Relaxed structures from a DFT study of Co on Al's site at the threading screw (c-type) dislocation in AlN (P63mc)

They can include metastable forms and reference structures, such as a clean host or a free molecule. Learned potentials proposed many of the starting structures, and made any amorphous part.

The defect in the dipole's cell (Al335CoN336, charge +2, net moment 2 μB), relaxed in r2SCAN:
672
Lattice="17.0646 -18.8737 2.4891 20.2065 18.8737 -2.4891 0 0 9.9566" pbc="T T T"
N 26.635 11.67 -1.419
N 17.375 11.677 -1.335
N 15.833 14.338 -1.335
N 20.457 11.693 -1.21
N 23.551 11.689 -1.238
N 18.902 14.41 -1.116
N 22.002 14.404 -1.062
Al 14.232 9.889 -1.021
Al 26.667 9.873 -0.867
Al 15.807 7.227 -0.813
Al 17.355 9.888 -0.765
Al 15.794 12.547 -0.837
N 20.443 17.111 -0.816
Al 25.118 7.184 -0.731
Al 20.455 9.889 -0.652
Al 23.562 9.885 -0.687
Al 25.113 12.577 -0.679
Al 18.906 7.193 -0.636
Al 22.012 7.19 -0.607
Al 18.898 12.588 -0.633
Al 22.006 12.585 -0.581
Al 17.354 4.509 -0.535
Al 23.573 4.492 -0.489
Al 17.331 15.276 -0.537
Al 20.46 4.497 -0.443
Al 20.448 15.279 -0.406
Al 18.905 1.81 -0.204
Al 22.019 1.806 -0.188
N 4.902 4.512 -0.123
N 31.021 1.782 -0.001
Al 17.309 -0.876 0.125
Al 1.776 0.886 0.068
Al 4.863 0.883 0.072
Al 35.926 0.882 0.102
N 9.215 2.122 0.059
N 7.965 4.63 0.087
Al 14.112 -0.893 0.246
Al 23.533 -0.885 0.152
Al 7.879 0.931 0.221
Al 32.715 0.899 0.184
N 32.799 4.493 0.199
Al 26.588 -0.924 0.344
Al 10.863 1.453 0.437
N 9.595 7.211 0.4
Al 15.768 -3.574 0.526
Al 6.436 3.601 0.46
N 11.157 9.896 0.547
N 11.051 -4.508 0.599
Al 25.084 -3.594 0.55
Al 29.689 -1.401 0.644
N 11.123 4.493 0.6
N 29.78 -4.507 0.673
N 29.692 4.51 0.706
Al 7.972 6.358 0.803
N 12.704 7.194 0.767
Al 26.611 -6.329 0.901
Al 12.643 -3.551 0.852
Al 31.286 3.531 0.891
Al 9.41 3.765 0.882
N 28.185 7.193 0.894
N 14.257 9.896 0.88
N 7.957 -4.513 1.047
Al 28.096 -3.729 0.964
N 31.471 -1.937 1.017
N 26.633 9.875 1.033
N 12.728 1.87 1.079
N 14.252 4.514 1.118
N 15.811 7.197 1.088
N 17.361 9.896 1.134
N 15.806 12.6 1.059
Al 11.129 -6.297 1.185
N 9.499 -1.822 1.217
N 26.623 4.497 1.172
Al 11.107 6.304 1.168
N 25.086 7.186 1.167
N 20.452 9.894 1.249
N 23.544 9.894 1.214
N 25.091 12.597 1.222
Al 9.572 -8.995 1.326
Al 29.741 -6.3 1.27
N 4.894 -4.476 1.335
N 28.145 1.799 1.338
Al 29.78 6.296 1.297
N 18.903 7.179 1.265
N 21.998 7.182 1.295
Al 12.672 8.996 1.32
N 18.904 12.609 1.267
N 21.998 12.603 1.319
N 17.341 4.467 1.367
N 23.548 4.473 1.412
N 17.349 15.317 1.358
Al 9.542 -3.687 1.528
N 6.439 -1.768 1.511
N 20.448 4.47 1.459
Al 28.222 8.986 1.476
Al 14.223 11.688 1.468
N 20.448 15.306 1.492
Al 8.004 -6.321 1.555
Al 31.317 -3.648 1.579
N 34.384 -1.74 1.607
N 15.74 1.746 1.612
N 25.091 1.774 1.639
Al 12.656 3.658 1.558
Al 28.202 3.655 1.643
Al 14.228 6.33 1.582
Al 15.786 9.002 1.623
N 3.349 -1.766 1.652
N 18.881 1.768 1.697
N 21.998 1.769 1.714
Al 26.661 6.311 1.666
Al 25.104 8.985 1.728
Al 17.34 11.688 1.741
Al 26.65 11.653 1.666
Al 15.773 14.38 1.718
Al 10.997 -0.964 1.804
Al 17.337 6.296 1.828
Al 18.895 8.989 1.804
Al 22.002 8.99 1.841
Al 23.553 11.685 1.84
Al 6.459 -3.608 1.903
Al 15.771 3.605 1.946
Al 20.449 6.293 1.929
Al 23.555 6.295 1.882
Al 20.446 11.689 1.866
N 17.308 -0.928 2.019
N 20.435 -0.922 2.01
N 1.791 0.928 1.97
N 4.907 0.931 1.979
N 35.937 0.935 1.999
Al 25.107 3.616 2.006
Al 18.884 14.385 1.961
Al 21.999 14.381 2.015
Al 3.352 -3.598 2.062
N 23.542 -0.925 2.055
N 10.904 0.826 2.106
Al 29.445 0.811 2.081
N 7.981 0.939 2.086
N 32.727 0.996 2.115
Al 18.889 3.602 2.099
Al 22.001 3.601 2.119
N 14.114 -0.979 2.155
Al 7.938 -0.897 2.183
N 26.598 -0.903 2.221
Al 32.753 -0.938 2.19
Al 14.142 0.92 2.246
N 18.853 -14.375 2.317
N 18.878 -3.608 2.283
N 21.995 -3.607 2.302
Al 4.9 -0.911 2.319
Al 35.948 -0.907 2.346
Al 26.583 0.929 2.346
Al 20.439 17.071 2.255
N 15.722 -14.379 2.41
N 15.758 -3.616 2.42
Al 1.795 -0.907 2.357
N 29.586 -0.911 2.391
Al 17.321 0.911 2.363
Al 20.44 0.91 2.398
Al 23.543 0.913 2.399
N 6.481 3.615 2.367
N 17.307 -11.688 2.509
N 20.421 -11.676 2.479
N 18.873 -8.987 2.523
N 17.321 -6.297 2.506
N 20.434 -6.291 2.453
N 25.11 -3.607 2.454
N 23.52 -11.638 2.601
N 15.764 -9.001 2.636
N 21.982 -8.973 2.557
N 23.552 -6.294 2.55
N 14.19 -11.682 2.689
N 25.104 -8.984 2.739
N 14.214 -6.338 2.707
N 12.654 -3.7 2.74
Al 18.882 -1.78 2.692
Al 21.989 -1.78 2.712
Al 3.351 1.783 2.655
Al 6.456 1.779 2.748
Al 34.398 1.768 2.747
N 8.038 6.305 2.704
Al 20.407 -15.292 2.839
N 26.659 -6.3 2.802
N 28.195 -3.63 2.837
Al 15.768 -1.773 2.768
Al 25.079 -1.776 2.837
N 9.58 3.621 2.752
N 31.297 3.702 2.784
Al 17.302 -15.295 2.858
N 12.643 -8.993 2.891
Al 20.437 -4.477 2.933
Al 14.192 -15.299 3.025
Al 18.87 -12.596 3.024
N 11.072 -11.678 3.001
Al 17.338 -4.481 2.99
Al 23.541 -4.478 3.02
Al 9.595 1.763 3.016
Al 4.911 4.482 2.952
Al 15.768 -12.599 3.126
Al 21.966 -12.582 3.072
Al 17.333 -9.899 3.145
Al 20.427 -9.885 3.108
Al 18.886 -7.184 3.081
Al 21.981 -7.173 3.108
N 11.089 -6.306 3.086
Al 28.185 -1.776 3.113
N 11.164 6.263 3.07
Al 23.516 -9.862 3.224
N 9.534 -8.99 3.224
Al 15.795 -7.208 3.206
N 29.78 -6.271 3.169
Al 14.255 -4.547 3.207
Al 7.991 4.494 3.213
Al 32.902 4.548 3.246
N 29.743 6.304 3.196
N 12.711 8.972 3.22
Al 14.23 -9.894 3.327
Al 25.08 -7.185 3.287
Al 26.62 -4.493 3.303
Al 12.79 -1.98 3.333
Al 31.47 1.977 3.305
Al 12.665 -12.589 3.375
N 9.449 -3.742 3.388
N 28.194 8.987 3.376
N 14.266 11.675 3.366
Al 26.633 -9.871 3.476
Al 12.685 -7.206 3.487
N 7.958 -6.33 3.454
N 31.313 -3.514 3.491
N 12.707 3.514 3.461
N 28.113 3.708 3.525
N 14.258 6.277 3.476
Al 9.568 7.19 3.472
N 15.812 8.98 3.521
Al 11.125 -9.893 3.629
Al 28.189 -7.181 3.588
N 11.035 -1.34 3.621
N 26.622 6.316 3.568
N 25.085 8.987 3.629
Al 11.125 9.891 3.625
N 17.368 11.682 3.638
N 26.636 11.67 3.566
N 15.832 14.379 3.605
Al 11.124 -4.524 3.685
Al 29.715 -4.484 3.749
N 29.705 1.377 3.733
Al 11.092 4.49 3.69
N 17.356 6.269 3.726
N 18.909 8.976 3.704
N 22 8.983 3.743
N 23.549 11.697 3.741
Al 9.568 -7.209 3.841
N 6.433 -3.575 3.809
N 15.803 3.564 3.839
Al 29.785 4.527 3.77
N 20.453 6.271 3.829
N 23.543 6.275 3.783
N 20.454 11.694 3.768
N 25.09 3.583 3.911
Al 12.667 7.195 3.855
N 18.902 14.407 3.863
N 22.004 14.407 3.917
N 3.339 -3.57 3.961
N 7.933 -0.866 4.035
N 18.902 3.572 3.997
N 22 3.572 4.019
Al 28.224 7.204 3.967
Al 14.229 9.886 3.958
Al 9.358 -2.022 4.108
N 32.786 -0.84 4.123
Al 26.663 9.877 4.114
Al 15.793 12.57 4.125
Al 7.97 -4.589 4.167
N 4.893 -0.878 4.219
N 35.948 -0.871 4.242
N 14.187 0.859 4.151
N 26.668 0.945 4.243
Al 14.233 4.519 4.175
Al 15.789 7.201 4.162
Al 17.345 9.886 4.209
N 20.449 17.113 4.158
Al 31.209 -1.817 4.34
N 1.792 -0.877 4.256
N 17.34 0.876 4.258
N 20.455 0.882 4.298
N 23.567 0.884 4.3
Al 28.117 2.035 4.319
Al 26.633 4.575 4.268
Al 18.896 7.191 4.341
Al 25.1 7.211 4.251
Al 20.449 9.891 4.326
Al 23.555 9.895 4.293
Al 18.896 12.586 4.346
Al 25.116 12.584 4.298
Al 4.9 -4.499 4.412
Al 12.711 1.906 4.445
Al 17.337 4.501 4.443
Al 22.002 7.195 4.372
Al 22.004 12.588 4.398
Al 17.336 15.278 4.44
Al 20.449 4.498 4.535
Al 23.553 4.505 4.491
Al 6.456 -1.807 4.633
N 18.914 -1.807 4.592
N 22.035 -1.803 4.614
Al 34.364 -1.8 4.63
N 3.384 1.809 4.556
N 6.547 1.804 4.65
Al 15.771 1.811 4.649
N 34.466 1.825 4.649
Al 20.45 15.28 4.57
N 20.425 -15.261 4.74
Al 3.349 -1.805 4.732
N 15.828 -1.819 4.663
N 25.186 -1.792 4.739
Al 25.108 1.828 4.744
N 17.306 -15.26 4.758
N 20.457 -4.493 4.835
Al 18.894 1.809 4.769
Al 22.008 1.808 4.792
N 14.187 -15.254 4.921
N 18.877 -12.576 4.925
N 17.342 -4.503 4.889
N 23.586 -4.49 4.924
N 9.835 1.776 4.928
N 4.947 4.494 4.856
N 15.759 -12.574 5.027
N 21.991 -12.572 4.973
N 17.33 -9.892 5.046
N 20.441 -9.881 5.009
N 18.89 -7.191 4.982
N 22.006 -7.183 5.01
N 28.421 -1.783 5.027
Al 1.821 0.886 5.047
Al 4.943 0.881 5.05
N 23.553 -9.877 5.125
N 15.79 -7.22 5.106
N 14.267 -4.601 5.108
N 12.948 -2.074 5.142
Al 17.375 -0.882 5.101
Al 20.467 -0.883 5.089
Al 23.586 -0.878 5.136
Al 8.148 0.898 5.133
Al 36.005 0.88 5.083
N 31.638 2.062 5.137
N 8.08 4.495 5.099
N 32.894 4.604 5.145
Al 17.305 -17.091 5.157
N 14.213 -9.875 5.226
N 25.124 -7.191 5.186
N 26.71 -4.49 5.196
N 12.654 -12.532 5.267
Al 14.336 -0.936 5.288
Al 26.775 -0.9 5.261
Al 33.01 0.903 5.263
Al 18.872 -14.394 5.395
N 26.673 -9.892 5.375
N 12.655 -7.204 5.389
Al 18.904 -3.578 5.363
Al 22.009 -3.577 5.379
N 9.617 7.193 5.369
Al 15.77 -14.394 5.488
N 11.094 -9.884 5.529
N 28.237 -7.199 5.486
Al 20.444 -6.277 5.532
Al 15.806 -3.597 5.485
Al 25.118 -3.572 5.545
Al 11.234 -1.441 5.533
Al 30.134 1.101 5.461
Al 6.484 3.576 5.458
N 11.159 9.885 5.524
Al 17.333 -11.695 5.586
Al 20.429 -11.688 5.556
Al 18.887 -8.985 5.6
Al 21.983 -8.976 5.637
Al 17.347 -6.286 5.582
Al 23.547 -6.275 5.631
N 11.116 -4.502 5.588
N 29.816 -4.507 5.642
N 11.212 4.506 5.578
Al 23.522 -11.677 5.686
Al 15.798 -8.999 5.717
N 9.542 -7.198 5.742
N 29.757 4.499 5.668
Al 14.24 -11.671 5.763
Al 25.088 -8.982 5.817
Al 14.269 -6.341 5.801
Al 9.605 3.54 5.782
Al 8.023 6.29 5.77
N 12.714 7.195 5.752
Al 26.65 -6.28 5.874
Al 12.804 -3.743 5.908
Al 28.234 -3.531 5.889
N 9.434 -1.94 5.939
Al 31.443 3.725 5.935
N 28.197 7.192 5.867
N 14.265 9.885 5.857
Al 12.684 -8.992 5.97
N 26.646 9.888 6.013
N 15.836 12.562 6.026
Al 11.134 -11.671 6.086
N 7.973 -4.543 6.068
N 14.295 4.517 6.06
N 15.825 7.199 6.058
N 17.373 9.884 6.109
Al 11.135 -6.305 6.152
N 31.373 -1.788 6.246
N 26.678 4.467 6.172
Al 11.118 6.298 6.16
N 18.915 7.178 6.242
N 25.103 7.178 6.152
N 20.46 9.891 6.228
N 23.553 9.893 6.194
N 18.915 12.601 6.247
N 25.102 12.603 6.198
Al 9.576 -8.99 6.301
Al 29.74 -6.289 6.254
N 4.901 -4.467 6.313
N 12.799 1.846 6.286
N 28.321 1.766 6.321
N 17.363 4.479 6.344
Al 29.794 6.303 6.26
N 22.01 7.177 6.274
Al 12.677 8.995 6.3
N 22.007 12.602 6.298
N 17.368 15.307 6.346
N 20.465 4.469 6.437
N 23.575 4.459 6.393
Al 14.238 11.675 6.439
Al 8.012 -6.336 6.548
Al 9.557 -3.656 6.49
N 34.414 -1.751 6.533
N 6.495 -1.741 6.535
N 15.834 1.78 6.549
Al 14.248 6.331 6.548
Al 28.23 8.989 6.453
N 20.461 15.306 6.469
Al 31.305 -3.659 6.557
N 3.361 -1.763 6.634
N 25.169 1.74 6.645
Al 12.711 3.71 6.558
Al 15.795 8.999 6.599
Al 26.668 11.674 6.642
Co 29.824 -0.877 6.749
N 18.915 1.77 6.672
N 22.031 1.764 6.695
Al 28.284 3.662 6.658
Al 26.682 6.303 6.652
Al 25.116 8.986 6.707
Al 17.358 11.668 6.72
Al 15.824 14.312 6.72
Al 17.349 6.303 6.806
Al 18.905 8.985 6.783
Al 22.01 8.987 6.82
Al 20.456 11.685 6.845
Al 23.564 11.685 6.817
Al 6.474 -3.6 6.878
N 1.799 0.929 6.948
N 4.931 0.934 6.945
Al 15.8 3.623 6.922
Al 20.458 6.291 6.908
Al 23.568 6.287 6.862
Al 18.903 14.379 6.939
Al 3.357 -3.595 7.042
N 17.358 -0.925 7.005
N 20.466 -0.923 6.99
N 23.592 -0.93 7.033
Al 11.438 0.868 6.957
N 35.936 0.936 6.99
Al 25.139 3.592 6.994
Al 22.01 14.38 6.993
N 17.33 -17.061 7.059
Al 8.13 -0.941 7.118
N 32.808 0.946 7.143
N 8.139 0.991 7.051
Al 18.906 3.604 7.075
Al 22.018 3.597 7.1
N 26.773 -0.989 7.168
N 11.355 -0.852 7.236
N 14.309 -0.914 7.152
Al 32.907 -0.893 7.221
Al 14.355 0.915 7.245
N 29.488 1.136 7.246
Al 20.46 17.07 7.239
N 18.88 -14.375 7.296
N 18.892 -3.608 7.264
N 22.01 -3.61 7.279
Al 1.804 -0.906 7.334
Al 4.926 -0.907 7.29
Al 35.962 -0.908 7.33
Al 17.369 0.915 7.345
Al 26.713 0.872 7.325
N 15.762 -14.363 7.388
N 20.442 -6.295 7.432
N 15.775 -3.608 7.39
N 25.129 -3.618 7.44
Al 20.467 0.91 7.377
Al 23.583 0.906 7.384
N 6.488 3.623 7.353
N 17.322 -11.679 7.488
N 20.439 -11.683 7.458
N 18.881 -8.987 7.502
N 21.994 -8.986 7.536
N 17.327 -6.294 7.483
N 23.558 -6.298 7.53
N 23.555 -11.682 7.582
N 15.77 -8.98 7.618
Al 3.358 1.783 7.628
N 14.218 -11.644 7.664
N 25.111 -8.996 7.714
N 14.213 -6.293 7.704
Al 18.908 -1.781 7.675
Al 22.015 -1.783 7.688
Al 6.473 1.772 7.683
N 9.591 3.722 7.668
N 8.031 6.349 7.66
Al 17.33 -15.292 7.838
Al 20.437 -15.295 7.816
N 26.669 -6.321 7.766
N 28.252 -3.656 7.785
N 12.677 -3.604 7.79
Al 15.817 -1.779 7.781
Al 25.134 -1.782 7.792
Al 34.38 1.777 7.781
N 31.297 3.645 7.807
N 12.647 -8.972 7.871
Al 20.446 -4.479 7.911
Al 4.906 4.483 7.934
Al 14.234 -15.278 7.988
Al 18.882 -12.595 8.003
N 11.093 -11.661 7.988
Al 17.344 -4.48 7.964
Al 23.549 -4.481 8.002
Al 15.783 -12.585 8.103
Al 21.983 -12.596 8.052
Al 17.337 -9.89 8.125
Al 20.434 -9.889 8.087
Al 18.889 -7.184 8.06
Al 21.987 -7.182 8.086
N 11.088 -6.266 8.054
Al 12.67 -1.741 8.057
Al 31.18 1.809 8.06
Al 7.985 4.557 8.144
N 11.159 6.306 8.061
Al 23.531 -9.887 8.198
N 9.54 -8.973 8.202
Al 15.795 -7.186 8.191
N 29.783 -6.299 8.155
Al 14.26 -4.488 8.228
Al 26.647 -4.517 8.243
Al 9.42 1.993 8.204
N 29.738 6.273 8.161
N 12.713 8.986 8.199
Al 14.24 -9.869 8.309
Al 25.085 -7.195 8.258
Al 28.195 -1.898 8.315
Al 32.892 4.494 8.265
N 14.268 11.674 8.339
Al 12.709 -12.536 8.365
N 7.99 -6.284 8.443
N 31.407 -3.69 8.423
N 9.538 -3.528 8.406
N 12.807 3.758 8.419
N 14.294 6.335 8.447
N 28.195 8.972 8.353
Al 26.636 -9.886 8.451
Al 12.682 -7.182 8.462
N 28.217 3.512 8.539
N 26.653 6.256 8.547
Al 9.559 7.207 8.454
N 15.824 8.997 8.5
Al 11.129 -9.876 8.609
Al 28.189 -7.194 8.57
N 11.207 1.438 8.625
N 25.096 8.969 8.605
Al 11.122 9.889 8.604
Al 11.148 -4.485 8.663
Al 29.756 -4.515 8.731
N 29.908 -1.1 8.699
Al 11.109 4.529 8.658
N 17.367 6.28 8.709
N 18.916 8.976 8.684
N 22.005 8.978 8.72
Al 9.581 -7.191 8.83
N 6.445 -3.561 8.773
N 15.82 3.586 8.828
Al 29.805 4.508 8.78
N 20.461 6.27 8.807
N 23.554 6.262 8.759
Al 12.678 7.21 8.823
N 3.35 -3.57 8.941
N 25.114 3.553 8.883
N 8.056 -0.844 9.049
N 18.913 3.573 8.975
N 22.012 3.568 8.997
Al 28.23 7.189 8.953
Al 8.014 -4.514 9.119
Al 31.519 -1.97 9.141
N 32.966 -0.851 9.072
N 14.292 0.912 9.112
Al 12.867 2.051 9.149
N 1.803 -0.876 9.233
N 4.909 -0.871 9.186
N 35.981 -0.875 9.229
N 26.74 0.847 9.201
N 17.354 0.885 9.245
Al 26.688 4.49 9.242
Al 14.285 4.604 9.174
Al 9.558 -1.874 9.31
N 20.461 0.882 9.276
N 23.582 0.877 9.278
Al 4.916 -4.495 9.389
Al 28.341 1.804 9.409
N 3.326 1.814 9.529
Al 6.485 -1.804 9.566
N 18.865 -1.802 9.576
N 21.991 -1.807 9.587
N 6.394 1.828 9.578
N 17.308 -15.261 9.738
N 20.43 -15.26 9.716
Al 3.362 -1.805 9.705
N 15.7 -1.794 9.684
N 25.089 -1.818 9.688
Al 34.427 -1.804 9.662
Al 15.807 1.827 9.668
Al 25.161 1.801 9.694
N 34.319 1.808 9.678
N 20.433 -4.492 9.813
N 14.185 -15.262 9.891
N 18.872 -12.574 9.903
N 17.303 -4.488 9.868
N 23.551 -4.503 9.902
N 15.756 -12.575 10.004
N 21.987 -12.572 9.952
N 17.318 -9.883 10.025
N 20.431 -9.88 9.987
N 18.873 -7.185 9.961
N 21.989 -7.184 9.986
N 12.393 -1.732 10.045
Al 17.303 -17.091 10.14
N 23.539 -9.873 10.096
N 15.758 -7.186 10.089
N 26.629 -4.59 10.142
N 14.174 -4.486 10.117
N 28.005 -2.046 10.145
Al 20.433 -0.883 10.066
N 14.203 -9.878 10.209
N 25.096 -7.216 10.158
N 12.65 -12.569 10.266
Al 18.878 -3.576 10.34
Al 18.87 -14.394 10.373
N 26.666 -9.883 10.353
N 12.637 -7.192 10.36
Al 21.985 -3.579 10.357
Al 15.763 -14.396 10.462
Al 20.423 -11.686 10.534
N 11.091 -9.89 10.507
N 28.224 -7.205 10.472
Al 20.43 -6.274 10.509
Al 17.326 -11.691 10.564
Al 18.878 -8.982 10.579
Al 21.973 -8.974 10.612
Al 17.33 -6.276 10.563
Al 23.531 -6.283 10.605
Al 14.233 -11.681 10.748
Al 23.511 -11.664 10.656
Al 15.783 -8.984 10.696
N 9.537 -7.199 10.728
Al 25.072 -8.991 10.793
Al 14.225 -6.287 10.772
Al 12.678 -8.987 10.948
Al 11.126 -11.684 11.06
N 17.273 -17.063 12.04
